- SnV2O7 (space group Pa-3, cubic): HSE06 computed least direct gap 4.28 eV